DFT results

Q: What does r²SCAN give for the (010) surface of NbW3Mo8 [Cmmm] (9.4 Å film)?
A: The work function is 4.11 eV.

Task: estimate the GGA-PBEsol result for the (001) surface of FeCo2Al8 [Immm] (15.9 Å film) (remark: not the ground state).
Answer: work function 4.55 eV

Task: estimate the HSE result for a (100)-cut slab of Nb-W compound NbW8 (thickness of about 10 Å, with substitution of the outermost W by Mo).
Answer: work function 3.85 eV

Task: estimate the r²SCAN result for a (110) slab of Ti-W compound Ti2W [I4/mmm] (6.8 Å thick).
Answer: work function 4.65 eV

Task: estimate the r2SCAN+SOC result for a (010) slab of Sr3InAlSi2 (strontium indium aluminum silicide) [Imm2] (7.2 Å thick).
Answer: work function 3.30 eV

Task: estimate the GGA-PBEsol result for a (100) slab of ordered Sc0.4In0.4Ga0.2N [C2/m] (18.4 Å thick).
Answer: work function 5.21 eV

Q: What does HSE give for a (110) slab of V-Pd-Cu compound VPd2Cu [P4/mmm] (3.8 Å thick)?
A: The work function is 4.57 eV.

Q: What does HSEsol+SOC give for a (11-20) slab of Pd-Au-In compound PdAuIn [R-3m] (6.6 Å thick)?
A: The work function is 4.58 eV.

Task: estimate the HSE result for a (100) slab of Ba-Ga-Al compound BaGa3Al [I4mm] (6.8 Å thick) (remark: doubtful).
Answer: work function 3.64 eV

Task: estimate the rev-vdW-DF2 result for a (110) slab of Ti-Mo-Cu compound Ti2MoCu [Fm-3m] (6.5 Å thick).
Answer: work function 4.50 eV

Task: estimate the GGA-PBEsol result for a (101) film of Hf3Ru2Pd (about 12 Å thick ({310} on the underlying cubic axes), with Os for the outermost Ru).
Answer: work function 3.83 eV

Q: What does r²SCAN give for a (10-11) slab of Ca-Pd-Au compound Ca4Pd2Au [R-3m] (12.7 Å thick)?
A: The work function is 2.73 eV.

Task: estimate the r²SCAN result for a (11-20) slab of TiCrAlC (titanium chromium aluminum carbide) [P-6m2] (5.8 Å thick).
Answer: work function 3.51 eV

Q: What does GGA-PBEsol give for the (110) surface of Fe4RhPd4 [I4/mmm] (11.2 Å film)?
A: The work function is 4.66 eV.

Q: What does LDA give for the (110) surface of ScNi [Pm-3m] (17.7 Å film)?
A: The work function is 3.74 eV.

Task: estimate the LDA result for a (110) slab of Y-Sc-Ni compound YSc2Ni3 [P4/mmm] (6.8 Å thick).
Answer: work function 3.60 eV